According to DD-PBE0 on HSE06 geometries, S on N's site next to a vacancy of Al in wurtzite AlN (space group P63mc) (charge 0, spin 1, about Cs symmetry, nucleus: Al with 4 N at 1.88 to 1.89 Å, 1.89 Å from the atom with the most spin, mean of 2 alike) has a quadrupole coupling eQVzz/h of ²⁷Al of 4.34 MHz and a net spin on the atom (in its Voronoi cell) of 0.003 electrons. According to HSE, a vacancy–Mg defect pair (V_Al–Mg_Al) in theta-aluminum oxide (charge -1, spin 3/2, on the Al site with 4 O at a mean 1.77 Å and the Al site with 6 O at a mean 1.93 Å, about Cs symmetry, nucleus: Al with 6 O at 1.82 to 1.95 Å, 4.78 Å from the atom with the most spin, mean of 2 alike) (remark: the ground state is unsure) has a quadrupole coupling eQVzz/h of ²⁷Al of 5.06 MHz, a field-gradient asymmetry η of 0.65, a net spin on the atom (in its Voronoi cell) of -0.007 electrons, a net s spin on the atom (in its PAW sphere) of -0.004 electrons, a net p spin on the atom (in its PAW sphere) of -0.004 electrons and a net d spin on the atom (in its PAW sphere) of 0.001 electrons.